Simulation summary

Q: What does rev-vdW-DF2 give for the reaction CF* → C* + F* on Rh(100)?
A: The C–F distance in the transition state, breaking bond is 1.83 angstrom, the transition-state imaginary-mode wavenumber with immobile slab atoms, sign dropped is 318 cm-1, the q_ads(TS), net Bader charge is -0.82 e and the zero-point energy correction to the forward activation energy is -0.05 eV.